{"compound": "one Au adatom on the Al(111) surface biaxially compressed by 3%", "method": "transition-state theory on PBEsol with r2SCAN+rVV10's prefactor", "remark": "not checked against measurements; only a scale, as the barrier is under 3 kT", "Γ_hop per path in the easiest direction at 100 °C [s⁻¹]": 6.9e+10, "Γ_hop per path in the easiest direction at 250 °C [s⁻¹]": 1.6e+11, "Γ_hop per path in the easiest direction at 400 °C [s⁻¹]": 2.5e+11}
{"compound": "isolated Fe adatom on H-covered Ru(0001) (1 ML H, fcc sites)", "method": "transition-state theory on r2SCAN+rVV10", "remark": "this method missed its lab check on barriers", "Γ_hop per path in the easiest direction at 25 °C [s⁻¹]": 26000, "Γ_hop per path in the easiest direction at 100 °C [s⁻¹]": 1.1e+06, "Γ_hop per path in the easiest direction at 250 °C [s⁻¹]": 8.4e+07, "Γ_hop per path in the easiest direction at 400 °C [s⁻¹]": 9.2e+08}
{"compound": "single Co adatom on Mo(110) with 0.25 ML Ga substituted into the top layer", "method": "transition-state theory on PBEsol with r2SCAN+rVV10's prefactor", "remark": "not checked against measurements; the added element's arrangement is assumed", "Γ_hop per path in the easiest direction at 25 °C [s⁻¹]": 0.033, "Γ_hop per path in the easiest direction at 100 °C [s⁻¹]": 19, "Γ_hop per path in the easiest direction at 250 °C [s⁻¹]": 26000, "Γ_hop per path in the easiest direction at 400 °C [s⁻¹]": 1.5e+06}
{"compound": "Pb monomer on Cu(111)", "method": "transition-state theory on r2SCAN+rVV10", "remark": "this method missed its lab check on barriers; only a scale, as the barrier is under 3 kT", "Γ_hop per path in the easiest direction at 25 °C [s⁻¹]": 1.5e+11, "Γ_hop per path in the easiest direction at 100 °C [s⁻¹]": 2.1e+11, "Γ_hop per path in the easiest direction at 250 °C [s⁻¹]": 3e+11, "Γ_hop per path in the easiest direction at 400 °C [s⁻¹]": 3.7e+11}
{"compound": "isolated Mn adatom on Pt(111) under 3% biaxial tensile strain", "method": "transition-state theory on RPBE with PBEsol's prefactor", "remark": "not checked against measurements", "Γ_hop per path in the easiest direction at 25 °C [s⁻¹]": 1.3e+10, "Γ_hop per path in the easiest direction at 100 °C [s⁻¹]": 3.8e+10, "Γ_hop per path in the easiest direction at 250 °C [s⁻¹]": 1.3e+11}